First-principles data

We ran r2SCAN on RuTi2Si (space group Fm-3m, #225) and found that its ΔEf is -0.5 eV per atom.